DFT results

Crystal, Space group, Functional, Remark, Result
C24H26Cl2CoN4O16, P-1, r²SCAN+rVV10, -, average spin moment per Co atom including induced moments 3 μ_B
TlFeBr4, Pnna, r²SCAN+U+rVV10, -, average spin moment per Fe atom including induced moments 5 μ_B
RbCrOsO6, P312, DFT-r2SCAN, -, average spin moment per Cr atom including induced moments 2.81 μ_B
Ba2ZrTcO6, Fm-3m, DFT-r2SCAN, -, average spin moment per Tc atom including induced moments 2.89 μ_B
DyCoGa, Pnma, DFT-r2SCAN, -, average spin moment per Co atom including induced moments 1.08 μ_B
VCrRh, P4/nmm, DFT-r2SCAN, "With all its spins parallel, the crystal lies 69 meV per spin above this order in r2SCAN, which is far less than in the model. So its spins don't follow the model, and none of these values can be relied on", average spin moment per V atom including induced moments 1.09 μ_B; average spin moment per Cr atom including induced moments 2.06 μ_B
ScFe2BP, I4mm, DFT-r2SCAN, -, average spin moment per Fe atom including induced moments 2.37 μ_B
BaMnIrP2, I-4m2, DFT-r2SCAN, -, average spin moment per Mn atom including induced moments 2.75 μ_B
(O2)RuF5, Immm, DFT-r2SCAN, -, average spin moment per Ru atom including induced moments 1.26 μ_B
CsHg2VCl8, P-1, r²SCAN+rVV10, -, average spin moment per V atom including induced moments 2 μ_B
Mg6MnS8, Fm-3m, DFT-r2SCAN, -, average spin moment per Mn atom including induced moments 3 μ_B
Na14Fe2O9, P-1, r²SCAN+U, -, average spin moment per Fe atom including induced moments 4 μ_B